At the r²SCAN level, Lu2Ti2O5Se2 (P3m1) shows a mass per unit volume of 6.47 g/cm^3, an energy relative to competing phases of 226 meV atom⁻¹, a cohesive energy per atom of 6.20 eV per atom and a DOS at the Fermi level of 0.08 per eV per atom. At the r²SCAN+rVV10 level, Rb2TaAgPo4 (Fddd) shows a ΔE_f of -0.5 eV per atom.